DFT results

Q: What does mBEEF give for neutral carbon in an interstitial position in SrZnSi [P6<sub>3</sub>/mmc] (24-atom cell, μ<sub>i</sub> = μ<sub>i</sub>(pure element)) (remark: doubtful: it includes the strain energy of another functional's geometry)?
A: The defect formation enthalpy ΔH<sub>f</sub> is 2.62 eV.

Task: estimate the r2SCAN meta-GGA result for a (010) slab of Cu<sub>2</sub>HfS<sub>3</sub> [P2<sub>1</sub>/m] (film thickness 3.6 Å).
Answer: mean NN distance 2.262 angstrom, film thickness measured between the outermost atomic centers 2.745 angstrom and shortest nearest-neighbor distance 2.217 angstrom

Q: What does r2SCAN meta-GGA give for a neutral O interstitial in Pb2Cd2SSe3 [P1] (32-atom cell, from the pure elements)?
A: The defect formation enthalpy ΔH<sub>f</sub> is -0.19 eV.

Q: What does mBEEF give for Ca<sub>4</sub>Sn<sub>2</sub>N [I4<sub>1</sub>/amd]?
A: The electronic density of states near the Fermi level (within about 0.4 eV) is 0.440 states/eV per atom.